Simulation summary

Crystal & Space group & Case & Method & Remark & Result \\
\hline
(100) tetragonal Y5ScMg4 surface & P4/mmm, no. 123 & outermost layer Sc0.5Mg1.5 (out of ScMg4), subsurface 5 Y and, on the other side, outermost layer Sc0.5Mg2.5 (out of ScMg4), subsurface 5 Y & DFT-r2SCAN & - & average surface energy 1.06 J m-2; tensile surface stress averaged over both faces and all in-plane directions 1.2 N/m \\
CuTiCoS4 & Fd-3m, no. 227 & substitutionally disordered alloy & DFT-r2SCAN & - & ΔEf -0.92 eV/atom \\
monoclinic Sr9Cu2Zn4O14 & C2/m, no. 12 & N incorporated on the O sublattice (N_O), site 4i at 0.08 0 0.59 & DD-RSH-CAM & - & (0/-1) acceptor level above the valence band 3.02 eV; (0/-1) acceptor level below the conduction band 1.77 eV \\
tetragonal erbium(III) phosphate & - & Mn incorporated on the Er sublattice (Mn_Er) & DFT-HSE06 & 4f levels left out & (+1/0) donor level above the valence band 0.11 eV; (+1/0) donor level below the conduction band 7.97 eV; (0/-1) acceptor level above the valence band 1.33 eV; (0/-1) acceptor level below the conduction band 6.75 eV; (-1/-3) transition level above the valence band 7.88 eV; (-1/-3) transition level below the conduction band 0.21 eV \\